- Ta$_3$AlC in Cmcm: DFT-r2SCAN minimum plasma frequency over all directions 2.34 eV, largest principal plasma frequency 4.11 eV, plasma frequency for light polarized along a 4.11 eV, Drude plasma frequency for E ∥ b 2.34 eV, plasma frequency ω$_p$ along c 4.09 eV, r.m.s. velocity on the Fermi surface 4.69 10⁵ m/s